Simulation summary

According to GGA-PBEsol, the (10-10) surface of SiC (P63/mmc) (4.9 Å film) has a density of states within about 0.2 eV of the Fermi level of 0.164 states/eV per atom.
According to GGA-PBEsol, the (11-20) face of rhombohedral Cd2SSe (R-3m, #166) (film thickness 5.9 Å) (remark: doubtful) has a density of states within about 0.2 eV of the Fermi level of 0.344 states/eV per atom.
According to DFT-LDA, orthorhombic W2MoSi6 (Fmmm, #69) (remark: doubtful) has a density of states within about 0.2 eV of the Fermi level of 0.087 states/eV per atom.
According to GGA-PBEsol, the (001) surface of W4GaS8 (F-43m) (4.9 Å film) has a density of states within about 0.2 eV of the Fermi level of 0.388 states/eV per atom.
At the rVV10 level, the (0001) face of hexagonal TiC (P6_3/mmc, #194) (film thickness 17.2 Å) shows a density of states within about 0.2 eV of the Fermi level of 0.146 states/eV per atom.
At the revPBE level, a (110) slab of Li2GaPTe (thickness: approx. 10 Å, indexing: ordered cell, substitution: Cu for outermost Li) (remark: doubtful) shows a density of states within about 0.2 eV of the Fermi level of 0.330 states/eV per atom.
According to DFT-LDA, a (001) film of MoCo2B4 (about 12 Å thick, with Fe for the outermost Co) has a density of states within about 0.2 eV of the Fermi level of 0.423 states/eV per atom, a spin polarisation near the Fermi level of -20.14 % and a largest spin moment on one atom of 1.224 μB.
According to GGA-PBE, the (11-20) surface of MoP (P-6m2) (4.8 Å film) (remark: doubtful) has a density of states within about 0.2 eV of the Fermi level of 0.413 states/eV per atom.